- Cs8As2Se7 (space group P-1): r²SCAN+rVV10 density 4.17 g/cm³, energy above competing phases 45 meV/atom, cohesive energy 2.95 eV/atom